First-principles data

Task: estimate the HSE06 with spin-orbit coupling where it matters, at 300 K result for BeTe (space group F-43m).
Answer: m*_DOS,h (HSE06) 0.63 m_0

Task: estimate the HSE06 with spin-orbit coupling where it matters, at 300 K result for Zn2Be4SeS5 (space group Cm).
Answer: m*_DOS,h (HSE06) 0.72 m_0